compound, symmetry, case, functional, remark, net spin magnetic moment per cell [μ_B], largest atomic spin magnetic moment [μ_B]
AgPS3, #12, "neutral missing phosphorus atom, supercell size: 30 atoms", MS2, -, 1, 0.187
ordered Cd0.5Zn0.5SnO3, #146, "tin-site indium (site 2 of 2), 1 in every 8 substituted", PBE+D3, -, 0.999, 0.108
ordered W0.25Mo0.75S1.5Se0.5, #156, "neutral missing molybdenum atom (site 3 of 3), supercell size: 36 atoms", r2SCAN, -, 0.076, 0.013
ordered W0.5Mo0.5PCl, #156, "neutral missing phosphorus atom (next to 3 Mo), supercell size: 24 atoms", PBE+D3(BJ), doubtful, 0.235, 0.064
L12 NiPt3, #221, "neutral nickel antisite on the platinum site, supercell size: 32 atoms", HSE06, "doubtful: the k-mesh, or the interpolation on it, may be too coarse", 20.99, 1.559
BaSrTi2O6, Pm, "Fe substituting for Ti, 1 in 8", PBEsol+U, -, 4, 3.578
HfSSe, #164, "hafnium-site germanium (next to 6 S), 1 in every 8 substituted", PBE+D3(BJ), -, 0.080, 0.012
MgZn3O4, P3m1, "Ag substituting for Mg, 1 in 4", PBEsol, -, 0.997, 0.299